{"formula": "monoclinic wolframite-type CuWO4", "xc": "r2SCAN", "hole mass (at 31° from c) [m_e]": 1.1, "hole mass (at 31° from the normal to the bc plane) [m_e]": 5.9}
{"formula": "SnTe2Se6", "sg": "C2/m", "xc": "r²SCAN+rVV10", "hole mass (at 6° from [101]) [m_e]": 0.40, "hole mass (along b) [m_e]": 0.75, "hole mass (at 20° from c) [m_e]": 1.9}
{"formula": "triclinic KCuP3O9", "sg": "#1", "xc": "r2SCAN", "hole mass (at 20° from c) [m_e]": 22, "hole mass (at 17° from [1−11]) [m_e]": 40}
{"formula": "monoclinic K2Bi2US6", "sg": "#12", "xc": "r²SCAN+rVV10", "hole mass (along a) [m_e]": 6.5, "hole mass (normal to the ab plane) [m_e]": 38}